Simulation summary

According to r2SCAN, FeZnAl2 (P4/mmm) has an energy of formation of -0.12 eV per atom.
According to r2SCAN, SrCa2Zn6 (P6/mmm) has an energy of formation of -0.27 eV per atom.
According to r2SCAN, La2Cu4GaSn3 (P-4m2) has an energy of formation of -0.51 eV per atom.
At the r2SCAN level, Sc2NiPtC (P4/mmm) shows an energy of formation of -0.76 eV per atom.
According to r2SCAN+rVV10, C5H4INO (Pna21) has an energy of formation of -0.11 eV per atom.
At the r2SCAN level, Ti2FeRu (Fm-3m) shows an energy of formation of -0.51 eV per atom.
According to r2SCAN, Mn3Pd12Zn (P4/mmm) has an energy of formation of -0.35 eV per atom.
At the r2SCAN+U+rVV10 level, Rb2WBr5Cl (Fmm2) shows an energy of formation of -1.36 eV per atom.